First-principles data

Compound, Symmetry, System, Functional, Largest host-atom relaxation distance [angstrom]
PdPt6V, #123, "O_{i}^0 defect, 32-atom supercell", r2SCAN meta-GGA, 0.195
Ge3Si6Sn, #44, "O_{i}^0 defect, 30-atom supercell", r2SCAN meta-GGA, 0.426
Nb2PtS8Ti, #156, "S_{i}^0 defect, 36-atom supercell", r2SCAN+D3(BJ), 0.530
Fe6SiGe2, P31m, "neutral Fe vacancy (13-fold site), 27-atom cell", r2SCAN meta-GGA, 0.139
C2LiO6Sc, #148, "C_{i}^0 defect, 30-atom supercell", HSE06 hybrid DFT, 0.783
CrLiS2, #12, "Li_{i}^0 defect, 32-atom supercell", DFT (PBEsol), 0.321
Co6Mn5Si, #71, "O_{i}^0 defect, 24-atom supercell", r2SCAN meta-GGA, 0.328
Ag9In2Ga, P4/mmm, "neutral He interstitial, 24-atom cell", r2SCAN meta-GGA, 0.627